DFT results

Within ωB97M-V/SMD//B3LYP-D4 with no outer waters, [Ru(NO$_3$)(H$_2$O)$_5$]⁺(aq) (octahedral, singlet, ligand bound by 1 O; ligand, in any protonation state: nitrate) is found to have a Ru–O(ligand) Wiberg bond index of 0.35, a lowest Ru–O(H2O) WBI of 0.28 and a WBI_max(Ru–OH₂) of 0.30.

Within ωB97M-V/SMD//B3LYP-D4 with no outer waters, aqueous-phase [Ru(HO$_2$)(OH)$_4$(H$_2$O)]− (octahedral, triplet, ligand bound by 1 O, protonated at O; ligand, in any protonation state: peroxide) is found to have a Ru–O(ligand) Wiberg bond index of 0.63, a lowest Ru–hydroxide bond order (Wiberg) of 0.52, a largest Wiberg index between ruthenium and any coordinated OH⁻ of 0.63 and a Wiberg bond index (WBI) of the Ru–water bond of 0.23.